| Compound | Space group | Case | Method | Remark | Result |
|---|---|---|---|---|---|
| SnBaN2C2S2Cl2 | Pm, No. 6 | biaxial ε_∥ = -0.8%, (001) plane | PBEsol | doubtful | m_h* (harmonic average over directions) 0.914 m₀ |
| ZnMgSi2O6 | C2/c, No. 15 | +0.75% shear deformation between [100] and [010] | PBE | doubtful | m_h* (harmonic average over directions) 6.088 m₀ |
| AlGa2As3 | P3m1, No. 156 | lattice parameters set to Ga2AlP3 values | PBEsol | - | m_h* (harmonic average over directions) 0.177 m₀ |
| Al2GaB2As5 | Imm2, No. 44 | -3% strain applied along the [100] axis | r2SCAN | - | m_h* (harmonic average over directions) 0.251 m₀; E_strain 9.123 meV/atom; axial stress under uniaxial loading (tensile positive) -5.285 GPa |
| AlB3N4 | Amm2, No. 38 | - | LDA | doubtful | m_h* (harmonic average over directions) 1.320 m₀ |
| YScAlInN4 | Cm | +2.4% uniaxial strain along [001] | rSCAN | doubtful | m_h* (harmonic average over directions) 0.573 m₀ |
| phenacite-type Ge3N4 | - | - | LAK | doubtful | m_h* (harmonic average over directions) 6.512 m₀ |
| AlGa2InSb4 | Pm, No. 6 | - | LDA | - | m_h* (harmonic average over directions) 0.053 m₀; modulus of rigidity (Hill average) 30.37 GPa; Young's modulus (Voigt–Reuss–Hill average) 76.64 GPa; Poisson's ratio ν_H in the Hill approximation 0.262; H_V (empirical estimate) 4.586 GPa |